The band of the antisymmetric Si-O stretch of OH bonded to Si (one mode per cell) at the reacting site before the step (O)2Hf(NEtMe)2* + H2O → (O)2Hf(NEtMe)(OH)* + HNEtMe (earlier: Hf(NEtMe)4 binds at O-H and loses NEtMe as HNEtMe, then the grafted group loses NEtMe as HNEtMe to another O-H) on amorphous SiO2 with 4.1 OH per nm² (1.5 nm² cell) was studied in PBEsol (remark: not checked against measurements; one small patch, and a learned potential made the glass; rough, from few k-points), where its in-plane infrared intensity Ix + Iy per cell equals 26 km/mol.